Computed values

| compound | space group | system | method | remark | result | measured |
|---|---|---|---|---|---|---|
| LaYS3 | P3m1 | - | GGA-PBE | - | mean electron effective mass 0.67 electron masses | - |
| tantalum(IV) carbide (TaC) | P6_3/mmc | started as wurtzite | GGA-PBEsol | - | formation energy -0.46 eV per atom | TaC (Fm-3m): formation enthalpy = -34.3 kcal/mol (298 K) |
| HfReS2Se2 | P3m1 | - | PBE+D3(BJ) | - | lattice constant a 3.431 Å; lattice constant c 12.08 Å; density 7.915 g/cm³; mean distance to the nearest neighbour 2.509 Å; shortest distance from Hf to its first shell of neighbours 2.521 Å; longest distance from Hf to its first shell of neighbours 2.647 Å | - |
| ordered Mg0.25Zn0.75O | P3m1 | +1% biaxial strain in the (11-20) plane | GGA-PBEsol | - | strain normal to the (11-20) plane -1.069 % | - |
| MoSeTe | P-6m2 | +2.25% biaxial strain in the (0001) plane, other dimensions held | rev-vdW-DF2 | - | energy relative to the unstrained cell 12.31 meV/atom; mean in-plane stress, positive in tension 3.763 GPa | - |
| ordered CdSe0.5S0.5 | R3m | - | GGA-PBE | - | energy relative to the P-4m2 order 1.939 meV/atom | - |
| YGa3O6 | R3 | on the lattice of InGa3O6 | r²SCAN | - | calculated band gap 3.53 eV | - |
| GaAlO3 | Cm | +2% biaxial strain in the (100) plane | GGA-PBEsol | - | mean electron effective mass 0.31 electron masses | - |
| ScTaO4 | Cmc21 | - | r²SCAN | - | calculated smallest direct gap 3.901 eV | - |
| MgCdZn2Te4 | Pm | -1.5% biaxial strain in the (001) plane | PBE+D3 | - | hole mass (harmonic mean over directions) 0.245 m_e | - |
| RuCo2NiSi8 | C2/m | +1% biaxial strain in the (010) plane, other dimensions held | revPBE | doubtful: the average over energy may be far from the value at the Fermi level itself, and can even change the other way | density of states within about 0.4 eV of the Fermi level 0.405 states/eV per atom | - |
| In2Sb2AlP5 | Cm | - | PET-OMat-S (machine-learned potential) | doubtful | lowest optical phonon at the zone centre (negative if imaginary) 39.34 cm⁻¹ | - |
| dimercury oxide (Hg2O) | Pn-3m | - | r²SCAN | doubtful | density of states within about 0.2 eV of the Fermi level 0.262 states/eV per atom | - |
| ordered CuIn0.5Al1.5 | Fmm2 | +0.75% shear strain between [001] and [010] | GGA-PBEsol | - | mean distance to the nearest neighbour 2.566 Å; shortest distance from In to its first shell of neighbours 2.682 Å; longest distance from In to its first shell of neighbours 3.372 Å | - |
| EuRh4B4 | P4_2/nmc | - | PBE+U | - | lattice constant a 5.373 Å; lattice constant c 7.509 Å | - |
| WV3Si2Ge2 | Pm | +4.5% shear strain between [010] and [100] | rev-vdW-DF2 | - | density of states within about 0.2 eV of the Fermi level 0.625 states/eV per atom | - |